Crystal & Symmetry & System & expt. & Method & Remark & Result \\
\hline
NiAl & R-3m & - & - & WC & - & average DOS within approximately ±0.4 eV of the Fermi level 0.425 states/eV per atom \\
SiS$_{2}$ & - & (110)-oriented film, ≈14 Å thick, S → O substitution at the outermost S sites & - & DFT (PBE) & - & computed E$_{g}$^dir 3.147 eV \\
SnSiO$_{4}$ & Cmmm & (010)-oriented surface, 12.9-Å-thick slab & - & HSE06@PBE & - & computed band gap 3.27 eV \\
Ti2CN & R-3m & neutral N-on-C antisite, 28-atom cell & - & DFT (PBE) & - & average DOS within approximately ±0.4 eV of the Fermi level 0.335 states/eV per atom \\
Ta2NbGe6 & C222 & - & - & DFT (PBEsol) & - & lattice parameter a 4.937 Å; lattice parameter b 8.551 Å; c-axis length 6.753 Å; density ρ 10.38 g/cm³; average nearest-neighbor distance 2.657 Å; min. internuclear distance 2.652 Å \\
hcp Pd & - & - & Pd (Fm-3m): density = 12.02 g/cm³ (at STP) & DFT (PBE) & - & lattice parameter a 2.766 Å; c-axis length 4.641 Å; density ρ 11.49 g/cm³; average nearest-neighbor distance 2.766 Å; min. internuclear distance 2.766 Å \\
YScAlN$_{3}$ & C2/m & (100)-oriented surface, 9.6-Å-thick slab & - & DFT (LDA) & - & VBM depth below vacuum 3.51 eV \\
β-Si$_{3}$N$_{4}$ & - & Se at the N position (site 1 of 2), sublattice concentration 1/16 & - & DFT (PBE) & doubtful & total magnetic moment per cell 0.944 Bohr magnetons \\
ScTaO$_{4}$ & P-1 & (010)-oriented surface, 5.1-Å-thick slab & - & hybrid DFT (HSE06) & - & computed E$_{g}$^dir 3.587 eV \\
SiGe$_{2}$N$_{4}$ & P2$_{1}$/m & neutral Ge monovacancy (site 1 of 2), cell size N$_{atoms}$ = 28 & - & DFT (PBE) & doubtful & total magnetic moment per cell 4 Bohr magnetons \\
antifluorite Na$_{2}$Se & - & (110)-oriented surface, 19.4-Å-thick slab & - & DFT (PBEsol) & - & VBM depth below vacuum 4.63 eV \\
LaB$_{6}$ & Pm-3m & (111)-oriented surface, 11.9-Å-thick slab & - & PET-OMat-S (machine-learned potential) & - & specific surface energy 1.58 J/m2 \\
PbSi$_{11}$ & P3m1 & As at the Si position (site 5 of 11), sublattice concentration 1/44 & - & PET-OMAD-S (machine-learned potential) & - & substitutional energy 0.41 eV \\
MnNiTe2 & R3m & - & - & DFT (LDA) & - & magnetization M 0.86 Bohr magnetons per atom \\
Sr$_{2}$TiSnO$_{6}$ & I4/m & - & - & SevenNet-l3i5 (machine-learned potential) & - & V/N 13.0 Å3/atom \\
W$_{4}$Mo & R-3m & (0001)-oriented surface, 4.6-Å-thick slab & - & DFT (PBE) & doubtful: it includes the strain energy of another functional's geometry & specific surface energy 3.58 J/m2 \\